Computed values

Formula; Case; Functional; Remark; Area-normalised energy barrier to interlayer sliding [meV/Å^2]; Interlayer shear strength [MPa]; Single-layer 2D elastic constant C11 [N/m]; Single-layer 2D elastic constant C12 [N/m]
a bilayer of H-MoSeTe (Se-Mo-Te from the bottom) on H-MoSeTe (Te-Mo-Se from the bottom) sliding from AbA BcB to AbA CaC stacking; sites lettered from the bottom, anions in capitals; r²SCAN+rVV10; not checked against measurements; 1.805; 461; 104.8; 23.0